At the HSE06 hybrid DFT level, the (0001) face of rhombohedral Fe3Ir in R-3m (5.1 Å thin film) (remark: doubtful) shows a work function Φ of 4.17 eV.
At the r²SCAN+D3(BJ)-ATM level, the (010) face of monoclinic TiAg2Cu3Al4 in Cm (6.2 Å thin film) shows a work function Φ of 4.27 eV.
At the GAM level, the point defect Ru(Mn) in a sheet of Mn2NiO8 (1/6 substitution) (remark: doubtful) shows a work function Φ of 7.39 eV.
At the DFT (PBEsol) level, the (010) face of orthorhombic BaPtZn3 in Cmc21 (12.0 Å thin film) shows a work function Φ of 3.00 eV.
According to DFT (PBEsol), the (110) surface of VS in Pnma (6.9 Å film) has a work function Φ of 4.19 eV.
According to r2SCAN meta-GGA, a thin film exposing the (100) face of Lu2Ni2In (~7 Å thick, outermost Lu replaced by Sc) has a work function Φ of 3.24 eV.
According to HISS+SOC, the (10-10) face of hexagonal LaScNiP2 in P63mc (6.9 Å thin film) (remark: doubtful: this k-mesh is coarse for a metal) has a work function Φ of 3.25 eV.
At the DFT (PBEsol) level, the (100) surface of ThP2S6 in P42/m (13.9 Å film) shows a work function Φ of 5.50 eV.
At the HSE06 hybrid DFT level, the (11-20) face of trigonal Ru2CoNi3 in P3m1 (5.2 Å thin film) (remark: doubtful) shows a work function Φ of 4.18 eV.
At the r2SCAN meta-GGA level, the (110) face of tetragonal Ir3InAl2 in P4/mmm (4.2 Å thin film) shows a work function Φ of 4.90 eV.
According to optB88-vdW, the (11-20) face of hexagonal LaRhGe in P63/mmc (6.4 Å thin film) has a work function Φ of 3.62 eV.
According to r2SCAN meta-GGA, the (10-10) surface of Rh7Ni2 in P-31m (7.9 Å film) has a work function Φ of 4.37 eV.